DFT results

Q: What does DFT-r2SCAN give for an orthorhombic chromium nickel phosphide CrNiP(001) slab (No. 62) (top layer Cr, then P)?
A: The surface energy per unit area is 1.88 J/m2.

Task: estimate the r2SCAN+rVV10 result for an orthorhombic cesium copper bromide CsCu2Br3(010) slab (No. 63) (top layer a half layer of Cu, then 2 Br).
Answer: surface energy per unit area 0.36 J/m2